When PdRhLa₂P₂ (space group P-6m2) is calculated with DFT (r2SCAN), the unscreened free-carrier plasma energy ħω_p is 3.36 eV, the minimum unscreened plasma energy over polarizations is 0.83 eV, the lowest plasmon energy is 14.35 eV, the solar-weighted absorptance of an optically thick sample is 52 %, the visible light transmittance of a 10 nm film is 45 % and the spectral width of the hyperbolic regime is 0.02 eV.
When Cd6RhO8 (space group Fm-3m) is calculated with DFT (r2SCAN), the unscreened free-carrier plasma energy ħω_p is 1.00 eV, the solar-weighted absorptance of an optically thick sample is 83 %, the visible light transmittance of a 10 nm film is 80 % and the average imaginary part of the interband relative permittivity (800–2500 nm) is 0.97.